{"formula": "Ag2HOI", "sg": "#62", "xc": "SevenNet-l3i5 (machine-learned potential)", "average volume per atom [Å^3/atom]": 24.1}